Computed values

At the revPBE level, In3ScO6 in R3 (remark: doubtful) shows a hole effective mass mh* harmonically averaged over directions of 2.001 m₀.
At the GLLB-SC level, monoclinic SbTeI in P21/c, No. 14 (remark: doubtful) shows a hole effective mass mh* harmonically averaged over directions of 0.592 m₀.
According to DFT (LDA), monoclinic SnCSiO6 in P2, No. 3 (remark: doubtful) has a hole effective mass mh* harmonically averaged over directions of 2.252 m₀.
According to DFT (PBEsol), BaSc2Si2O8 in P-3 has a hole effective mass mh* harmonically averaged over directions of 5.673 m₀.
At the DFT (PBE) level, monoclinic LaScTa2O8 (lanthanum scandium tantalum oxide) in P2, No. 3 (remark: doubtful) shows a hole effective mass mh* harmonically averaged over directions of 3.140 m₀.
At the rev-vdW-DF2 level, β-SnS in Cmcm, No. 63 (uniaxial [001] strain of +1.2%) shows a hole effective mass mh* harmonically averaged over directions of 0.130 m₀, an E_strained − E_unstrained of 0.653 meV/atom and a uniaxial normal stress (compression negative) of 0.767 GPa. Experimentally, unstrained SnS (orthorhombic, Pnma) has a hole mass of 0.95 m_e (density-of-states).
According to DFT (r2SCAN), tetragonal SrCaTi2O6 (strontium calcium titanium oxide) in P4/mmm, No. 123 (keeping the SrCaHf2O6 lattice) (remark: doubtful) has a hole effective mass mh* harmonically averaged over directions of 1.319 m₀.
At the WC level, Pb2ZrHfO6 in R3m shows a hole effective mass mh* harmonically averaged over directions of 0.862 m₀.
According to DFT (r2SCAN), rhombohedral Zn7S4Se3 in R3m, No. 160 (biaxially strained by +1.6% in the (0001) plane, cell otherwise fixed) has a hole effective mass mh* harmonically averaged over directions of 0.422 m₀, an E_strained − E_unstrained of 5.329 meV/atom and a ⟨σ∥⟩ (tension positive) of 2.631 GPa.
At the RPBE+D3 level, monoclinic InAuS3 (indium gold sulfide) in C2/c, No. 15 (+2.4% (100) biaxial strain) shows a hole effective mass mh* harmonically averaged over directions of 1.452 m₀.
At the r²SCAN+rVV10 level, trigonal ordered GaTe0.25Se0.75 in P3m1, No. 156 (+1% (0001) biaxial strain) shows a hole effective mass mh* harmonically averaged over directions of 0.176 m₀.
At the DFT (r2SCAN) level, tetragonal Ba2ZrTiO6 (barium zirconium titanium oxide) in P4/mmm, No. 123 (biaxially strained by +2% in the (110) plane, cell otherwise fixed) (remark: doubtful) shows a hole effective mass mh* harmonically averaged over directions of 1.406 m₀.